crystal  space group  system  functional  result
MgMn2P4Rh2  P21/m  -  r2SCAN  ρ 5.79 g/cm3; energy above the convex hull of competing phases 98 meV per atom; energy of cohesion 4.26 eV/atom; electronic DOS g(EF) 0.33 per eV per atom
Sc2Te5Zr  P1  treated as non-magnetic  r²SCAN+rVV10  ρ 5.54 g/cm3; energy of cohesion 4.55 eV/atom
Pt2Te5Y2  R-3  -  r²SCAN+rVV10  ρ 7.32 g/cm3; energy above the convex hull of competing phases 88 meV per atom; energy of cohesion 4.74 eV/atom; electronic DOS g(EF) 0.26 per eV per atom
Bi2PdHfO6  P1  -  r²SCAN+rVV10  ρ 9.13 g/cm3; energy above the convex hull of competing phases 85 meV per atom; energy of cohesion 5.21 eV/atom
Fe3P11S36Zn10  P1  -  r²SCAN+rVV10  ρ 3.24 g/cm3; energy above the convex hull of competing phases 28 meV per atom; energy of cohesion 3.53 eV/atom
Mg5Ni2O8  I4/mmm  -  r²SCAN+U  ρ 4.25 g/cm3; energy above the convex hull of competing phases 185 meV per atom; electronic DOS g(EF) 0.43 per eV per atom
Ir2OsO6  Pbcn  -  r2SCAN  ρ 11.71 g/cm3; energy above the convex hull of competing phases 104 meV per atom; energy of cohesion 5.29 eV/atom; electronic DOS g(EF) 0.51 per eV per atom
AuF6Y  C2  -  r2SCAN  ρ 6.06 g/cm3; energy above the convex hull of competing phases 19 meV per atom; energy of cohesion 4.41 eV/atom
Ba3MgTe4  P63/mmc  -  r2SCAN  ρ 5.06 g/cm3; energy above the convex hull of competing phases 123 meV per atom; energy of cohesion 3.85 eV/atom
CaGaNb6  P4/nmm  -  r2SCAN  ρ 7.12 g/cm3; energy above the convex hull of competing phases 45 meV per atom; energy of cohesion 5.54 eV/atom; electronic DOS g(EF) 1.14 per eV per atom
CoMn2Y  P-1  -  r2SCAN  ρ 6.07 g/cm3; energy above the convex hull of competing phases 44 meV per atom; energy of cohesion 3.95 eV/atom; electronic DOS g(EF) 0.35 per eV per atom
Ag4Ca3Si3  Cmcm  -  r2SCAN  ρ 4.89 g/cm3; energy above the convex hull of competing phases 95 meV per atom; energy of cohesion 3.48 eV/atom; electronic DOS g(EF) 0.41 per eV per atom